Within GGA-PBEsol, MgNbGa2 in P4/mmm (on the lattice of MgZrGa2) is found to have a density of states N(E) averaged over approximately EF ± 0.2 eV of 0.585 states/eV per atom and a mean Fermi velocity ⟨vF⟩ of 5.090 10⁵ m/s.